First-principles data

[DFT (LDA)] AuZnV6 (Pm-3): density of states within about 0.2 eV of the Fermi level = 1.809 states/eV per atom, largest spin moment on one atom = 0.000 μB, spin polarisation near the Fermi level = 2.93 %
[HISS] Cu2AgAsSe4 (I-42m) (remark: doubtful): calculated smallest direct gap = 1.181 eV